First-principles data

[LC-ωPBE-D3(BJ)/SMD//B3LYP-D4] the aqueous oxidation of the Si-H bond of Si(SiH3)2(OH)-H (a cluster model of silicon) by peracetic acid with HF, 3 further explicit waters, etchant at 1 mol/L, its parts already together, multistep oxidation (remark: this method missed its lab check; in ωB97M-V/SMD it lies below a neighboring minimum, so is no barrier from that side): Gibbs energy of the first transition state relative to the separated reactants (Si-O forms and H transfer, 25 °C) = 52.4 kJ/mol
[LC-ωPBE-D3(BJ)/SMD//B3LYP-D4] OH⁻/N(CH3)4⁺ etching of the Ge-H bond of GeH3-H in water, 3 additional explicit water molecules, 1 M preassociated etchant, associative pathway (remark: this method missed its lab check; the vibrations don't confirm a saddle): Gibbs energy of the first transition state relative to the separated reactants (Ge-O forms, 25 °C) = 107.7 kJ/mol
[LC-ωPBE-D3(BJ)/SMD//B3LYP-D4] O-O-bond-conserving cleavage of the Si-N bond of Si(NHSiH3)(NH2)2-NHSiH3 by anionic HO2⁻ in water (cluster model of silicon nitride), associative attack at 1 molar etchant, with 3 more water molecules included explicitly (remark: this method missed its lab check; in ωB97M-V/SMD it lies below a neighboring minimum, so is no barrier from that side): Gibbs energy of the first transition state relative to the separated reactants (Si-O forms, 25 °C) = 39.7 kJ/mol
[ωB97M-V/C-PCM//B3LYP-D4] oxidation of the Si-H bond of SiH2(NH2)-H (H-rich nitride or polysilazane cluster model) by H2O2(aq), 1 M etchant, +3 explicit H2O, multi-step oxidation (remark: this method missed its lab check; no saddle was found, so a constrained structure stands in for it): Gibbs energy of the first transition state relative to the separated reactants (Si-O forms, 25 °C) = 76.2 kJ/mol
[LC-ωPBE-D3(BJ)/SMD//B3LYP-D4] Si–O scission in Si(OH)3-OH by H3PO4(aq), etchant 1 mol dm⁻³, 1 additional explicit solvent water, associative mechanism (remark: this method missed its lab check; in ωB97M-V/SMD it lies below a neighboring minimum, so is no barrier from that side): Gibbs energy of the first transition state relative to the separated reactants (Si-O forms and H transfer, 25 °C) = 46.9 kJ/mol
[ωB97M-V/C-PCM//B3LYP-D4] neutral Ge–O bond hydrolysis in GeH(SiH3)2–OH (SiGe cluster model) in water, associative mechanism, in pure water, 3 extra water molecules treated explicitly (remark: this method missed its lab check; in ωB97M-V/SMD it lies below a neighboring minimum, so is no barrier from that side): Gibbs energy of the first transition state relative to the separated reactants (Ge-O forms and 2 H transfers, 25 °C) = 103.0 kJ/mol, Gibbs energy of the second transition state relative to the separated reactants (Ge-O breaks and 2 H transfers, 25 °C) = 102.6 kJ/mol
[LC-ωPBE-D3(BJ)/SMD//B3LYP-D4] cleavage of the Si–N bond of the silicon nitride cluster model Si(NH2)2(OH)-NHSiH3 by H3PO4 in aqueous solution, associative attack at 1 molar etchant, with 4 more water molecules included explicitly (remark: this method missed its lab check; the vibrations don't confirm a saddle): Gibbs energy of the first transition state relative to the separated reactants (Si-O forms, 25 °C) = -5.0 kJ/mol
[LC-ωPBE-D3(BJ)/SMD//B3LYP-D4] the aqueous cleavage of the Si-Br bond of Si(SiH3)3-Br (a cluster model of silicon after a halogen's etch) by water, 2 further explicit waters, in pure water, associative path (remark: this method missed its lab check; no saddle was found, so a constrained structure stands in for it): Gibbs energy of the first transition state relative to the separated reactants (Si-O forms, 25 °C) = 27.2 kJ/mol
[ωB97M-V/C-PCM//B3LYP-D4] Si–H bond-breaking reaction of the model silicon cluster Si(SiH3)3-H with OH⁻ in water, no extra explicit H2O, [etchant] = 1 M, associative mechanism (remark: this method missed its lab check; no saddle was found, so a constrained structure stands in for it; with so few waters the separated reactants lie too high, so the etchant seems too reactive): Gibbs energy of the first transition state relative to the separated reactants (Si-O forms, 25 °C) = 25.2 kJ/mol
[ωB97M-V/C-PCM//B3LYP-D4] aqueous cleavage of the Ga-O bond of [Ga(OH)3-OSi(OH)3]⁻ (a cluster model of a silicate of Ga) by HF with H3O⁺, pathway with the new ligand coordinating to the metal first, 3 additional explicit waters, preformed etchant complex at 1 mol/L (remark: this method missed its lab check; includes the metal's uptake of water; the metal may hold too few waters; forms with a further bridge, which can be much lower, were left out): Gibbs energy of the first transition state relative to the separated reactants (Ga-F forms, 25 °C) = -41.2 kJ/mol
[LC-ωPBE-D3(BJ)/SMD//B3LYP-D4] the aqueous cleavage of the Si-O bond of Si(OH)3-OSn(OH)3 (a cluster model of a silicate of Sn) by HF, 3 further explicit waters, etchant at 1 mol/L, associative path (remark: this method missed its lab check; includes the metal's uptake of water; the metal may hold too few waters; forms with a further bridge, which can be much lower, were left out): Gibbs energy of the first transition state relative to the separated reactants (Si-F forms, 25 °C) = -3.5 kJ/mol, Gibbs energy of the first intermediate relative to the separated reactants (adduct, 25 °C) = -11.4 kJ/mol, Gibbs energy of the second transition state relative to the separated reactants (2 H transfers, 25 °C) = 5.1 kJ/mol, Gibbs energy of the second intermediate relative to the separated reactants (adduct, 25 °C) = -31.8 kJ/mol, Gibbs energy of the third transition state relative to the separated reactants (Si-O breaks, 25 °C) = -11.1 kJ/mol
[ωB97M-V/C-PCM//B3LYP-D4] Ge–O bond cleavage in GeH(SiH3)2-OH (a cluster model of SiGe) by HF together with H3O⁺ in aqueous solution, 3 additional explicit water molecules, 1 M preassociated etchant, associative pathway (remark: this method missed its lab check): Gibbs energy of the first transition state relative to the separated reactants (Ge-F forms and H transfer, 25 °C) = 10.2 kJ/mol, Gibbs energy of the intermediate relative to the separated reactants (adduct, 25 °C) = 2.5 kJ/mol, Gibbs energy of the product complex relative to the separated reactants (25 °C) = 4.0 kJ/mol
[ωB97M-V/C-PCM//B3LYP-D4] Si-H oxidation in Si(OSiH3)(SiH3)2-H by H2O2 with HCl in water (Si native oxide cluster model), 3 more explicit waters, c(etchant) = 1 mol/L, etchant preassembled, oxidation in multiple steps (remark: this method missed its lab check; in ωB97M-V/SMD it lies below a neighboring minimum, so is no barrier from that side): Gibbs energy of the first transition state relative to the separated reactants (Si-O forms and 2 H transfers, 25 °C) = 114.8 kJ/mol
[ωB97M-V/C-PCM//B3LYP-D4] the aqueous cleavage of the Ge-Ge bond of GeH2(GeH3)-GeH3 (a cluster model of germanium) by OH⁻, 2 further explicit waters, etchant at 1 mol/L, direct path with no adduct (remark: this method missed its lab check; no saddle was found, so a constrained structure stands in for it): Gibbs energy of the first transition state relative to the separated reactants (Ge-O forms, Ge-Ge breaks and H transfer, 25 °C) = 70.6 kJ/mol
[PBE0-D3(BJ)/SMD//B3LYP-D4] the aqueous oxidation of the Si-H bond of Si(SiH3)2F-H (a cluster model of silicon) by H2O2 with NH3, 3 further explicit waters, etchant at 1 mol/L, its parts already together, multistep oxidation (remark: this method missed its lab check; no saddle was found, so a constrained structure stands in for it): Gibbs energy of the first transition state relative to the separated reactants (Si-O forms and H transfer, 25 °C) = 36.7 kJ/mol
[r2SCAN-D4/SMD//B3LYP-D4] Ge(OH)3-OSiH3 + H2O (aqueous Ge–O cleavage, SiGe oxide cluster model), associative mechanism, in pure water, 2 extra water molecules treated explicitly (remark: this method missed its lab check; in ωB97M-V/SMD it lies below a neighboring minimum, so is no barrier from that side): Gibbs energy of the first transition state relative to the separated reactants (Ge-O forms, 25 °C) = 21.5 kJ/mol, Gibbs energy of the second transition state relative to the separated reactants (2 H transfers, 25 °C) = 37.4 kJ/mol, Gibbs energy of the fourth transition state relative to the separated reactants (Ge-O breaks, 25 °C) = 38.0 kJ/mol
[ωB97M-V/C-PCM//B3LYP-D4] the aqueous cleavage of the Si-O bond of Si(OH)3-OC2H5 (a cluster model of deposited SiO2) by water (helped by H3PO4), 3 further explicit waters, etchant at 1 mol/L, associative path (remark: this method missed its lab check; in ωB97M-V/SMD it lies below a neighboring minimum, so is no barrier from that side): Gibbs energy of the first transition state relative to the separated reactants (Si-O forms and H transfer, 25 °C) = 59.5 kJ/mol, Gibbs energy of the third transition state relative to the separated reactants (Si-O breaks, 25 °C) = 66.6 kJ/mol
[ωB97M-V/C-PCM//B3LYP-D4] the aqueous oxidation of the Si-Ge bond of Si(GeH3)(OH)F-GeH3 (a cluster model of SiGe) by H2O2, 3 further explicit waters, etchant at 1 mol/L, multistep oxidation (remark: this method missed its lab check; in ωB97M-V/SMD it lies below a neighboring minimum, so is no barrier from that side): Gibbs energy of the first transition state relative to the separated reactants (Si-O forms and H transfer, 25 °C) = 43.0 kJ/mol
[ωB97M-V/SMD//B3LYP-D4] neutral Si–Ge bond hydrolysis in SiH2(GeH3)–GeH3 (SiGe cluster model) in water, model with 2 extra explicit waters, reacting directly in pure water without forming an adduct (remark: this method missed its lab check; no saddle was found, so a constrained structure stands in for it): Gibbs energy of the first transition state relative to the separated reactants (Si-O forms, Si-Ge breaks and H transfer, 25 °C) = 126.7 kJ/mol
[PBE0-D3(BJ)/SMD//B3LYP-D4] Ti–N bond scission by NH3(aq) in the Ti(OH)3-NHTi(OH)3 cluster model of an oxidized Ti nitride surface, 3 additional explicit H₂O, etchant at 1 mol L⁻¹, path starting with binding of the new group at the metal center (remark: this method missed its lab check; includes the metal's uptake of water; the metal may hold too few waters; forms with a further bridge, which can be much lower, were left out): Gibbs energy of the first transition state relative to the separated reactants (Ti-N forms, 25 °C) = 5.9 kJ/mol, Gibbs energy of the product complex relative to the separated reactants (25 °C) = -70.0 kJ/mol
[ωB97M-V/C-PCM//B3LYP-D4] aqueous F⁻-assisted H2O2 oxidation of the Si-Si bond of SiH2F-SiH3, a cluster model for silicon, 3 more explicit waters, c(etchant) = 1 mol/L, etchant preassembled, oxidation in multiple steps (remark: this method missed its lab check; no saddle was found, so a constrained structure stands in for it): Gibbs energy of the first transition state relative to the separated reactants (Si-O forms and H transfer, 25 °C) = 38.7 kJ/mol
[PBE0-D3(BJ)/SMD//B3LYP-D4] aqueous-phase Si–Cl bond breaking induced by the HF2⁻ ion in Si(SiH3)3–Cl (model cluster for halogen-etched silicon), associative attack at 1 molar etchant, with 6 more water molecules included explicitly (remark: this method missed its lab check; no saddle was found, so a constrained structure stands in for it): Gibbs energy of the first transition state relative to the separated reactants (Si-F forms and H transfer, 25 °C) = 44.0 kJ/mol, Gibbs energy of the second transition state relative to the separated reactants (Si-Cl breaks, 25 °C) = 4.3 kJ/mol
[ωB97M-V/SMD//B3LYP-D4] F⁻-induced Ge-Si bond rupture with NH4⁺ present in the Ge(SiH3)2(OH)-SiH3 cluster model of SiGe in aqueous media, microsolvated by 3 additional H2O, c(preassociated etchant) = 1 mol/L, direct path without an adduct (remark: this method missed its lab check; no saddle was found, so a constrained structure stands in for it): Gibbs energy of the first transition state relative to the separated reactants (Ge-F forms and Ge-Si breaks, 25 °C) = 144.9 kJ/mol
[PBE0-D3(BJ)/SMD//B3LYP-D4] aqueous cleavage of the Si-As bond of SiF3-AsH2 (a cluster model of arsenic-doped silicon) by HF, associative attack at 1 molar etchant, with 3 more water molecules included explicitly (remark: this method missed its lab check; in ωB97M-V/SMD it lies below a neighboring minimum, so is no barrier from that side): Gibbs energy of the first transition state relative to the separated reactants (Si-F forms and H transfer, 25 °C) = 35.2 kJ/mol